{"compound": "sillenite-type Bi12SiO20", "method": "DFT (r2SCAN)", "remark": "signs depend on the cell's orientation", "piezoelectric strain coefficient (d14) [pC/N]": -23.5, "experimental value": "piezoelectric coefficient d14 40 pC/N (cubic, single crystal)"}
{"compound": "orthorhombic CuErBaS3", "space_group": "Cmcm", "system": "electrons as charge carriers", "method": "hybrid DFT (HSE06)", "Seebeck coefficient at 900 K (doping 1e+18 per cm³) [μV/K]": -565, "Seebeck coefficient at 900 K (doping 1e+19 per cm³) [μV/K]": -368, "Seebeck coefficient at 900 K (doping 1e+20 per cm³) [μV/K]": -181}
{"compound": "YCuW2O8", "space_group": "P-1", "method": "r2SCAN + spin-orbit coupling", "remark": "The undoped crystal's own electrons and holes change the coefficient by 10 μV/K or more up to 10¹⁸ per cm³ at 900 K, and the second set's often at heavier doping and lower temperature too. Those values hang on the gap, and on giving electrons and holes the same relaxation time. r2SCAN usually makes a gap too narrow. HSE06 gives these bands a gap of 2.35 eV", "undoped Seebeck coefficient with scattering by density of states (600 K) [μV/K]": -786, "undoped Seebeck coefficient with scattering by density of states (900 K) [μV/K]": -570}
{"compound": "CaY2ZrO6", "space_group": "R3", "system": "at 600 K", "method": "DFT (r2SCAN)", "frequency below which heat is carried in 100 nm grains (50%) [cm-1]": 78, "frequency below which heat is carried in 100 nm grains (90%) [cm-1]": 206}
{"compound": "ZnGeF4", "space_group": "P-1", "method": "r2SCAN+rVV10 and r2SCAN", "strongest infrared line [cm-1]": 400, "strongest infrared line's intensity [km/mol]": 257, "total infrared intensity [km/mol]": 1640, "highest polar longitudinal frequency [cm-1]": 604}
{"compound": "orthorhombic InGdBa2Se5", "space_group": "Cmc21", "system": "at 600 K", "method": "r2SCAN+rVV10", "lattice thermal conductivity (a) [W/(m K)]": 1.5, "lattice thermal conductivity (b) [W/(m K)]": 0.55, "lattice thermal conductivity (c) [W/(m K)]": 0.69}
{"compound": "SrSnS3", "space_group": "Pnma", "method": "HSE06 + spin-orbit coupling", "undoped conductivity over relaxation time (a, 900 K) [×10¹⁸ per Ω m s]": 0.00053, "undoped conductivity over relaxation time (b, 900 K) [×10¹⁸ per Ω m s]": 0.0013, "undoped conductivity over relaxation time (c, 900 K) [×10¹⁸ per Ω m s]": 0.00017}
{"compound": "hexagonal AlMgY", "space_group": "P-62m", "method": "HSE06 + spin-orbit coupling", "undoped carriers of each sign (300 K) [per cm³]": 4.1e+20, "undoped carriers of each sign (600 K) [per cm³]": 4.5e+20, "undoped carriers of each sign (900 K) [per cm³]": 5.3e+20}